Calculated properties

compound	space group	case	theory	remark	result
Ti<sub>3</sub>VC<sub>2</sub>N<sub>2</sub>	R-3m, #166	-1.6% uniaxial strain along [0001]	GFN1-xTB (tight binding)	-	energy relative to the unstrained cell 1.894 meV/atom; uniaxial stress, positive in tension -4.983 GPa
rhombohedral barium metatitanate	-	-1.6% biaxial strain in the (10-10) plane	CHGNet 0.3.0+D3(BJ) (machine-learned potential)	-	energy relative to the unstrained cell 2.496 meV/atom; mean in-plane stress, positive in tension -2.697 GPa
potassium zinc hydride (K<sub>3</sub>ZnH<sub>5</sub>)	I4/mcm, #140	+1.5% biaxial strain in the (001) plane, other dimensions held	PBEsol	-	energy relative to the unstrained cell -0.082 meV/atom; mean in-plane stress, positive in tension 0.574 GPa
Ti3SnSe8	-	sheet, -1% biaxial strain in its plane	CHGNet 0.3.0 (machine-learned potential)	-	energy relative to the unstrained cell 0.507 meV/atom; mean in-plane stress, positive in tension -0.168 N/m
germanium carbide	-	sheet, +1.6% uniaxial strain along a shortest lattice vector, other dimensions held	revPBE+D3(BJ)	-	energy relative to the unstrained cell 5.257 meV/atom; uniaxial stress, positive in tension 2.323 N/m
SnGe	P3m1	+1% biaxial strain in the (0001) plane	r2SCAN	-	energy relative to the unstrained cell 1.843 meV/atom; mean in-plane stress, positive in tension 1.147 GPa
ordered AlTe<sub>0.25</sub>Se<sub>0.5</sub>S<sub>0.25</sub>	-	sheet, +1.5% biaxial strain in its plane	PBE+D3(BJ)	-	energy relative to the unstrained cell 3.864 meV/atom; mean in-plane stress, positive in tension 1.260 N/m
manganese monoselenide	R-3m, #166	-1% biaxial strain in the (0001) plane	WC	doubtful: it includes the strain energy of another functional's geometry	energy relative to the unstrained cell -3.150 meV/atom
Ti<sub>6</sub>GaPb intermetallic	P-6m2, #187	+3% uniaxial strain along [11-20], other dimensions held	r2SCAN	-	energy relative to the unstrained cell 7.140 meV/atom; uniaxial stress, positive in tension 4.401 GPa
indium gallium aluminum antimonide (In<sub>2</sub>Ga<sub>3</sub>AlSb<sub>6</sub>)	P3m1, #156	+1.5% shear strain between [1-100] and [11-20]	PBE	-	energy relative to the unstrained cell 0.461 meV/atom; shear stress 0.348 GPa
AgBP<sub>2</sub>S<sub>6</sub>	-	sheet, +0.75% biaxial strain in its plane	MACE-MPA-0 (machine-learned potential)	-	energy relative to the unstrained cell 0.811 meV/atom; mean in-plane stress, positive in tension 0.510 N/m
beta-HGaO2	Pmn21	+2% biaxial strain in the (001) plane, other dimensions held	r2SCAN	-	energy relative to the unstrained cell 7.297 meV/atom; mean in-plane stress, positive in tension 7.014 GPa
GeSi2	P-3m1	+1% biaxial strain in the (0001) plane	SevenNet-0 (machine-learned potential)	-	energy relative to the unstrained cell 1.928 meV/atom; mean in-plane stress, positive in tension 1.424 GPa
ScCuOTe	Pmm2	+3% biaxial strain in the (001) plane, other dimensions held	PBE	-	energy relative to the unstrained cell 22.96 meV/atom; mean in-plane stress, positive in tension 6.112 GPa
red copper oxide	Pn-3m, #224	+2.4% biaxial strain in the (111) plane	PBEsol	-	energy relative to the unstrained cell 1.148 meV/atom; mean in-plane stress, positive in tension 0.840 GPa
O3-NaScO<sub>2</sub>	R-3m, #166	+3% biaxial strain in the (0001) plane, other dimensions held	CHGNet 0.3.0 (machine-learned potential)	-	energy relative to the unstrained cell 16.11 meV/atom; mean in-plane stress, positive in tension 6.987 GPa
ordered Mg<sub>0.25</sub>Hg<sub>0.25</sub>Zn<sub>0.5</sub>S	P3m1, #156	+2.4% biaxial strain in the (0001) plane, other dimensions held	PBE	-	energy relative to the unstrained cell 9.723 meV/atom; mean in-plane stress, positive in tension 2.886 GPa
La2YAl3O9	P4/mmm	+1.5% biaxial strain in the (001) plane	PBE	-	energy relative to the unstrained cell 5.409 meV/atom; mean in-plane stress, positive in tension 5.213 GPa
barium lead tin oxide (Ba<sub>2</sub>PbSnO<sub>6</sub>)	P4/mmm, #123	-1.5% uniaxial strain along [100]	PBEsol	-	energy relative to the unstrained cell 2.220 meV/atom; uniaxial stress, positive in tension -3.033 GPa
PtCu3Al6	Pm	+2% uniaxial strain along [001], other dimensions held	PET-MAD-S 1.6 (machine-learned potential)	-	energy relative to the unstrained cell 3.932 meV/atom; uniaxial stress, positive in tension 4.144 GPa
ordered Ga<sub>1.5</sub>Al<sub>0.5</sub>O<sub>3</sub>	Cm, #8	-1.5% biaxial strain in the (010) plane, other dimensions held	GFN1-xTB (tight binding)	-	energy relative to the unstrained cell 4.670 meV/atom; mean in-plane stress, positive in tension -4.679 GPa
zinc blende beryllium selenide	-	-1% uniaxial strain along [110]	PET-OMAD-S (machine-learned potential)	-	energy relative to the unstrained cell 0.763 meV/atom; uniaxial stress, positive in tension -1.406 GPa
ordered Mg<sub>0.5</sub>Zn<sub>0.5</sub>SiN<sub>2</sub>	Pc, #7	+1% biaxial strain in the (001) plane	PET-MAD-S 1.6+D3(BJ) (machine-learned potential)	-	energy relative to the unstrained cell 2.189 meV/atom; mean in-plane stress, positive in tension 3.425 GPa
B1 zinc monoxide	-	-2% biaxial strain in the (110) plane	PBE	-	energy relative to the unstrained cell 7.310 meV/atom; mean in-plane stress, positive in tension -5.592 GPa